{"formula": "Zn18Ga3Al20As19S20", "sg": "No. 8", "case": "(11-1) surface", "xc": "r²SCAN", "surface energy γ [J/m²]": 0.65}
{"formula": "LaHg2Ga3", "sg": "No. 63", "case": "(150) surface", "xc": "r²SCAN", "surface energy γ [J/m²]": 0.62}